DFT results

MgSiS3 [C2/c] by DFT (PBEsol) → electron effective mass 0.43 m0
CB4Cl6O [R3m], +4.5% shear strain between [0001] and [11-20] by rVV10 (remark: doubtful: the result may have an error that comes from the set-up or the analysis) → electron effective mass 2.63 m0
Ba2CaB6O12 [R-3] by vdW-DF-cx → electron effective mass 0.56 m0
Li2AgF3 [P-3m1], at 3 gigapascals by EV93 → electron effective mass 1.19 m0